Simulation summary

RPBE at r2SCAN's lattice predicts that S$_{\mathrm{O}}$-V$_{\mathrm{O}}$ in zincite (zinc oxide) (charge 0, Cs symmetry, local vibrational mode: the highest of 3, in a phonon gap) (remark: its lab check passed, but had no case like this) has a harmonic vibrational frequency of 358 1/cm.

ωB97M-V/SMD//B3LYP-D4 gives the aqueous cleavage of the Sn-O bond of Sn(OH)F2-OSn(OH)3 (a cluster model of SnO2) by F⁻ (3 further explicit waters, etchant at 1 mol/L, an alternative to the lowest path found, a path on which the metal first binds the new group) (remark: this method missed its lab check; the metal has fewer neighbors than in many solids, so may react far more easily than its film; the metal may hold too few waters; ωB97M-V's barriers on metals are below measured ones; forms with a further bridge, which can be much lower, were left out) an effective activation Gibbs energy at 25 °C (maximum rise above the lowest preceding minimum, reactants included) of 68.5 kJ/mol.

r2SCAN+rVV10 predicts that an isolated slab with 6 metal-atom layers built from bulk P42/nmc ZrO$_2$ in the (101) orientation (indexed on a 3.6 × 3.6 × 5.2 Å cell, with 2 H2O taken up on each face, doped with 1 La for Zr and 1 interstitial H per 45 Å² cell, dopants in the second cation layer) (remark: not checked against measurements; sensitive to the arrangement of H; the k-mesh can miss a band edge) has a dopant-side surface ionization potential of 6.91 eV, an ionisation potential of the surface furthest from the dopants of 6.88 eV, a depth of the conduction band minimum below the vacuum level of the face near the dopants of 2.52 eV, a far-side electron affinity of 2.48 eV and a computed electronic band gap (counting any surface states) of 4.40 eV.

DFT (r2SCAN) gives the point defect Pb$_{\mathrm{Hf}}$ in ordered Hf$_{0.5}$Zr$_{0.5}$O$_2$ [P2$_1$] (ordered phase of the alloy) a Bader charge on Pb for defect charge state q = 0 of 2.22 e and a Bader charge on Pb for defect charge state q = -2 of 1.44 e.

LAK on r2SCAN geometries gives an O atom (bonded to 1 In and 2 Ga at 1.85 to 2.11 Å) in amorphous In-Ga oxide (In:Ga = 1:1) (defect-free, quenched sample 7) (remark: such values missed their lab check; a learned potential made the glass) an electric quadrupole coupling constant C_Q of the O-17 nucleus of 5.76 MHz.

RPBE ΔSCF on r2SCAN+rVV10 geometries gives a C atom (bonded to H and 2 C, and to Ni of the surface) of intact adsorbed CoCp2 on clean NiSi(010) (Pnma setting, b the shortest axis) (adsorbate coverage of 0.89 per nm²) (remark: not checked against measurements; the thin slab distorts; the surface is metastable, as it has a lower form; partly dissociated, with a bond stretched by over 18%; a bond of the surface opens) a XPS chemical shift of C 1s vs. C bonded to 4 H in CH$_4$(g) (adsorbate-free surface work function added) of -2.16 eV.

detailed balance with unit sticking on optB88-vdW//rev-vdW-DF2 gives Al(hfac)(CH3)2 adsorbed on Rh(100) (hfac: hexafluoroacetylacetonate) (remark: the same calculation in rev-vdW-DF2 missed its lab check on binding energies) a log10 of the desorption rate constant in s⁻¹ at 200 °C of -7.4, a log10 of the desorption rate constant in s⁻¹ at 300 °C of -2.4 and a log10 of the desorption rate constant in s⁻¹ at 400 °C of 1.1.

transition-state theory on r2SCAN+rVV10 gives the etch step (*O)3Si(CH3) + HF(g) + NH3(g) → (*O)2SiF(CH3) + *OH + NH3(g) (HF breaking the Si-O back bond, with NH3 as the proton's relay) on α-cristobalite SiO$_2$(101) with 4.9 Si-CH$_3$ per nm² (1.63 nm² surface cell) (remark: this method missed its lab check on barriers; the saddle may be that of another motion) a log base 10 of the per-second reaction rate constant of the adsorbed species at 25 °C of -8.4, a log base 10 of the per-second reaction rate constant of the adsorbed species at 250 °C of -0.2 and a log base 10 of the per-second reaction rate constant of the adsorbed species at 600 °C of 4.2.

DFT (r2SCAN) predicts that an O atom (bonded to 2 Ga and 1 Zn; 2.62 Å from the defect) at interstitial H (charge -1; as a hydroxyl; nearest metals Ga at 2.4 Å, Zn at 2.7 Å, Ga at 2.8 Å, Ga at 3.0 Å and Ga at 3.0 Å) in amorphous ternary oxide containing gallium and zinc in a mole ratio of 2 to 1 (remark: not checked against measurements; a learned potential made the glass; metals trap two of the electrons; without the cell's charged background, about 0.2 eV higher per unit of positive charge; with the core hole its sign may differ) has an initial-state chemical shift of the O 1s binding energy from its mean in the defect-free film of -0.14 eV and an initial-state oxygen 1s core-electron binding energy minus that of the same atom without the defect of -0.26 eV.

BEEF-vdW on rev-vdW-DF2 geometries predicts that an ordered monolayer of the amine C18H39N (R-NH2 → RNH2*, R = octadecyl) on bare Ti(0001) (4.49 molecules per nm², 1 per cell) (remark: this kind of calculation missed its lab check; r2SCAN+rVV10's magnetism here may be an artefact; such changes were mostly too negative; without spin, though the layer may be magnetic) has a coating-induced work function change of -2.64 eV.

DFT (r2SCAN) gives Ga$_{\mathrm{As}}$-N$_{\mathrm{As}}$ in zinc blende gallium arsenide [F$\bar{4}$3m] (ground-state structure at each charge state q) a lowest eigenvalue of the elastic dipole tensor in charge state -2, with the Fermi level at the VBM (positive for lattice expansion) of -11.7 eV, a middle principal elastic dipole moment at charge -2, Fermi level at VBM (sign convention: positive expands the crystal) of -10.3 eV and a P$_1$ in the -2 charge state for E$_F$ = E$_v$ (elastic dipole principal values ordered P$_1$ ≥ P$_2$ ≥ P$_3$, positive for dilatation of the crystal) of -9.7 eV.

HSE06 on r2SCAN geometries gives an In atom (bonded to 4 O; to 5 O without the defect; 2.81 Å from the defect) at an O vacancy holding one H (charge +1; as H on metal; the missing O was bonded to 2 In and 2 Ga; nearest metals Ga at 1.9 Å, Ga at 2.4 Å, In at 2.4 Å, In at 2.8 Å and In at 3.4 Å) in non-crystalline In–Ga–Zn oxide with [In]:[Ga]:[Zn] = 2:3:1 (remark: such values missed their lab check, which had only other elements; a learned potential made the glass) a ¹¹⁵In C_Q of 570 MHz.